monoclinic (P21/c) HfO2 with Sn on 6.25% of the cation sites, clamped to the polar phase's (001) plane at 0% biaxial strain, in its own lowest orientation, one quasi-random Hf30Sn2O64 cell by r²SCAN+rVV10 => mean Bader charge of Sn 2.61 e, mean Bader charge of Hf 2.72 e, mean Bader charge of O -1.36 e